Calculated properties

thortveitite-type scandium pyrogermanate by LAK → computed smallest direct gap 5.146 eV